DFT results

Formula & Space group & Method & Remark & Mixing enthalpy with respect to Cm CdHgZn6Te8 and Cm CdHgZn6Se8 [meV atom⁻¹] \\
\hline
CdHgZn6Te7Se & Cm & HSEsol & doubtful: it includes the strain energy of another functional's geometry & 9.568 \\